PBE gives a nanosheet of Bi₃SbTe₆ a valence band maximum below the vacuum level of 5.31 eV.

HSE06@PBE gives the (112̄0) KInS₂ surface (R3̄m, No. 166) (7.8 Å film) a valence band maximum below the vacuum level of 5.91 eV.

B3LYP predicts that the (11-20) surface of InGaAsSb (P3m1) (6.4 Å film) has a valence band maximum below the vacuum level of 5.48 eV.

PBE0@PBE predicts that a nanosheet of Al₃GaTe₂Se₂ (remark: doubtful) has a valence band maximum below the vacuum level of 5.94 eV.

PBE predicts that a thin film exposing the (100) face of CsCNS (about 8 Å thick) has a valence band maximum below the vacuum level of 5.43 eV.

LDA predicts that the (101̄0) wurtzite AlAs surface (P6₃mc, No. 186) (17.4 Å film) has a valence band maximum below the vacuum level of 5.40 eV. As measured, AlAs (F-43m) has an ionisation energy of 6 eV.

HSE06@PBE predicts that a sheet of W2S3Se (Pm) (1 layer) has a valence band maximum below the vacuum level of 5.71 eV.

PBEsol predicts that the (010) Sb₄Se₃Te₃ surface (C2/m, No. 12) (4.1 Å film) has a valence band maximum below the vacuum level of 4.86 eV.